{"compound": "bare monoclinic WO3(001)", "system": "ordered monolayer of the phosphonic acid C6H6F9O3P (R-PO(OH)2 → RPO3H* + H*, R = 1H,1H,2H,2H-perfluorohexyl, H* on a surface anion)", "method": "r2SCAN+rVV10 on rev-vdW-DF2 geometries", "remark": "not checked against measurements; a small difference, which magnifies errors; at one density or more, protons moved, so the layer isn't quite the equation's product", "ΔE per added molecule (1.84 → 3.69 molecules/nm², ΔE < 0 favorable) [eV]": -2.5}
{"compound": "alpha-cristobalite SiO₂ (101) surface, single silanol coverage 4.9 /nm²", "system": "reaction O-Si(OEt)3* → O-SiH(OEt)2* + MeCH=O (β-hydride elimination; following O-H* + Si(OEt)4 → O-Si(OEt)3* + EtOH; the grafted Si is bonded to one O of the surface), 1.63 nm² slab cell", "method": "ωB97M-V//r2SCAN+rVV10", "remark": "not checked against measurements", "forward activation energy [eV]": 3.41, "barrier for the back reaction of the adsorbed products [eV]": 1.51}